* In3AlSb4 (space group Amm2): DFT (r2SCAN) average volume per atom 33.7 Å^3/atom